Calculated properties

PBE+D3(BJ) run on Cd2Mg5Hg3S8TeSe (space group Pm, No. 6) (remark: doubtful: it includes the strain energy of another functional's geometry) finished: alloy formation enthalpy from the Pm parent compounds Cd2Hg8S8TeSe and Cd2Mg8S8TeSe = 10.49 meV per atom